Computed values

a gas-phase ligand-exchange intermediate (reactants HfI₄ + Ga(CH₃)₃, products Hf(CH₃)I₃ + Ga(CH₃)₂I) (singlet state, off-pathway, with both old and new bonds present) was studied in ωB97X-D3(BJ), where its d(Ga–I) for the bond formed by the reaction equals 2.68 angstrom and its Mayer bond order of the Ga–I bond formed in the reaction equals 0.53.